Simulation summary

PBEsol predicts that the (110) surface plane of monoclinic AgMnBr3 (C2/m) (11.5 Å film) has an ionisation energy of 6.10 eV.